DFT results

Ni₃RhCa₂Sb₄ in P4̄m2, tetragonal, neutral Sb on the Ca site (Sb_{Ca}), 30 atoms per supercell, pure elements as reference
functional: HSE06
remark: doubtful: it includes the strain energy of another functional's geometry
E_form: 2.17 eV

AlPd₁₂Mg₃ in P4/mmm, tetragonal, neutral Mg vacancy defect (Vac_{Mg}) (site 1 of 2), 32 atoms per supercell, pure elements as reference
functional: r2SCAN
E_form: 3.13 eV

ZnRuSrP in P4/nmm, tetragonal, neutral Ru vacancy defect (Vac_{Ru}), 32 atoms per supercell, pure elements as reference
functional: PET-MAD-S 1.6 (machine-learned potential)
E_form: 1.93 eV

Sn₂Ni₂NbY in R3m, rhombohedral, neutral Sn self-interstitial (Snᵢ), 24 atoms per supercell, pure elements as reference
functional: r2SCAN
E_form: 2.83 eV

Mg3Y2Cu in R-3m, neutral Cu vacancy, 24-atom cell, from the pure elements
functional: PBEsol
E_form: 1.01 eV

La₄Ge₃ in I4̄3d, cubic, neutral H in an interstitial position (Hᵢ), supercell of 28 atoms, under lanthanum-rich conditions
functional: LDA
remark: doubtful: it includes the strain energy of another functional's geometry
E_form: -0.51 eV

Au4Ag5InSn2 in P3m1, neutral Ag-on-In antisite, 48-atom cell, from the pure elements
functional: vdW-DF-cx
remark: doubtful: it includes the strain energy of another functional's geometry
E_form: -0.16 eV

Ga₄In₃AsSb₆ in Cm, monoclinic, neutral In vacancy defect (Vac_{In}) (site 1 of 3), 42 atoms per supercell, pure elements as reference
functional: r2SCAN
E_form: 2.01 eV

ZnMgSiO₄ in Pmc2₁, orthorhombic, neutral Si vacancy defect (Vac_{Si}), 28 atoms per supercell, pure elements as reference
functional: r2SCAN
E_form: 13.73 eV

hafnium germanate in I4₁/amd, tetragonal, neutral O vacancy defect (Vac_{O}), 36 atoms per supercell, pure elements as reference
functional: PBEsol
E_form: 3.69 eV

Fe5Rh in P-3m1, neutral Rh vacancy, 36-atom cell, Fe-rich
functional: r2SCAN
remark: doubtful: it includes the strain energy of another functional's geometry
E_form: 1.97 eV

WNbTa₂C₂ in P3m1, trigonal, neutral Ta vacancy defect (Vac_{Ta}) (site 1 of 2), 24 atoms per supercell, pure elements as reference
functional: PBEsol
E_form: 5.34 eV

Mg2PtGaO6 in R3, neutral O vacancy (site 2 of 2), 40-atom cell, from the pure elements
functional: r2SCAN
E_form: 2.05 eV

TaZrC₂ in P3m1, trigonal, neutral C vacancy defect (Vac_{C}) (site 3 of 6), 36 atoms per supercell, pure elements as reference
functional: LDA
remark: doubtful: it includes the strain energy of another functional's geometry
E_form: 0.60 eV

ordered Ge₀.₅₆₂₅Si₀.₄₃₇₅ in R3m, rhombohedral, neutral Ge vacancy defect (Vac_{Ge}) (site 1 of 9), supercell of 48 atoms, under germanium-rich conditions
functional: r2SCAN
remark: doubtful
E_form: 2.74 eV

Al₆CuPt in P4/mmm, tetragonal, neutral Cu vacancy defect (Vac_{Cu}), 32 atoms per supercell, pure elements as reference
functional: PBEsol
E_form: 0.50 eV

chalcopyrite silver aluminum sulfide, neutral Ag vacancy defect (Vac_{Ag}), 40 atoms per supercell, pure elements as reference
functional: HSE06
remark: doubtful: it includes the strain energy of another functional's geometry
E_form: 1.96 eV

ZrHfC in P3m1, trigonal, neutral C vacancy defect (Vac_{C}), 27 atoms per supercell, pure elements as reference
functional: r2SCAN
E_form: 2.89 eV

AuPd₄Pt₃ in C2/m, monoclinic, neutral Au on the Pt site (Au_{Pt}) (next to 8 Pd and 4 Pt), 32 atoms per supercell, pure elements as reference
functional: r2SCAN+SOC
remark: doubtful: it includes the strain energy of another functional's geometry
E_form: 0.02 eV

AuAgS₂ in C2/m, monoclinic, neutral Au vacancy defect (Vac_{Au}), 36 atoms per supercell, pure elements as reference
functional: N12
remark: doubtful: it includes the strain energy of another functional's geometry
E_form: 2.15 eV

MgHg3Se2Te2 in Cmm2, neutral Hg interstitial, 32-atom cell, from the pure elements
functional: PET-OMat-S (machine-learned potential)
E_form: 1.27 eV

Cd₆SSe₂Te₃ in C222, orthorhombic, neutral Se vacancy defect (Vac_{Se}), 24 atoms per supercell, pure elements as reference
functional: LDA
remark: doubtful: it includes the strain energy of another functional's geometry
E_form: 3.02 eV

Pt₁₄RhW in P4/mmm, tetragonal, neutral Pt vacancy defect (Vac_{Pt}) (site 2 of 5), 32 atoms per supercell, pure elements as reference
functional: PET-OMAD-S (machine-learned potential)
E_form: 0.83 eV

Sn₅Cu₄Au₂Pd in P3m1, trigonal, neutral Sn on the Cu site (Sn_{Cu}) (site 1 of 4), 36 atoms per supercell, pure elements as reference
functional: r2SCAN
remark: doubtful
E_form: 1.13 eV

Ga₃PAs₂ in C222₁, orthorhombic, neutral As on the P site (As_{P}), 24 atoms per supercell, pure elements as reference
functional: LDA
remark: doubtful: it includes the strain energy of another functional's geometry
E_form: 0.12 eV

W₃V₂CN₄ in P3m1, trigonal, neutral W vacancy defect (Va_{W}) (site 3 of 3), 40 atoms per supercell, pure elements as reference
functional: r2SCAN+SOC
remark: doubtful: it includes the strain energy of another functional's geometry
E_form: -1.67 eV

AlCoFe in P3m1, trigonal, neutral Fe vacancy defect (Vac_{Fe}) (14-fold site), 36 atoms per supercell, pure elements as reference
functional: r2SCAN
E_form: 0.70 eV

Al₅Ga₅CdO₁₆ in Cm, monoclinic, neutral O vacancy defect (Vac_{O}) (site 8 of 12), 27 atoms per supercell, pure elements as reference
functional: LDA
remark: doubtful: it includes the strain energy of another functional's geometry
E_form: 5.50 eV

AgCsPSe₃ in P2₁/c, monoclinic, neutral Se vacancy defect (Vac_{Se}) (site 2 of 3), 24 atoms per supercell, pure elements as reference
functional: HSE06
remark: doubtful: it includes the strain energy of another functional's geometry
E_form: 0.92 eV

CrTa₂S₆ in C2/m, monoclinic, neutral Ta vacancy defect (Vac_{Ta}), 36 atoms per supercell, pure elements as reference
functional: r2SCAN+rVV10
E_form: 4.54 eV

I in P2/c, neutral H interstitial, 32-atom cell, from the pure elements
functional: HSE06+D3(BJ)
remark: doubtful: it includes the strain energy of another functional's geometry
E_form: 0.76 eV

AlZr₄C₂Sb in P6̄m2, hexagonal, neutral Sb vacancy defect (Vac_{Sb}), 32 atoms per supercell, pure elements as reference
functional: rev-vdW-DF2
remark: doubtful: it includes the strain energy of another functional's geometry
E_form: 2.09 eV